Calculated properties

At the HSE06 band edges on the r²SCAN+rVV10 line-up level, a shorted capacitor of wurtzite AlN (0001) between Pt(111) electrodes (8 cation planes thick, fcc Pt strained to fit the film, single domain, with 1/3 O added for each outermost cation at its top interface, polarized away from the top interface) (remark: this method missed its lab check; an electrode reconstructed; an interface reacted) shows an E_C − E_F at the interface that the polarisation points away from of 3.42 eV, an n-type Schottky barrier with polarisation pointing towards the interface of 3.56 eV, a p-type SBH (polarization away from the interface) of 2.26 eV and an E_F − E_V at the interface that the polarisation points towards of 2.11 eV.
At the TASK on r²SCAN+rVV10 geometries level, a shorted Hf0.5Zr0.5O2 FeCAP (Pca21 phase, (001) orientation) with RuAl(110) on both sides (8 cation planes thick, ordered alloy, CsCl-type RuAl strained to fit the film, abrupt single-domain model, polarization counted from cubic fluorite, with 1/2 O removed for each outermost cation at its top interface, polarized away from the top interface) (remark: the same calculation in HSE06 missed its lab check) shows an E_C − E_F at the interface that the polarisation points away from of 1.76 eV, an n-type Schottky barrier with polarisation pointing towards the interface of 2.14 eV, a p-type SBH (polarization away from the interface) of 3.59 eV and an E_F − E_V at the interface that the polarisation points towards of 3.21 eV.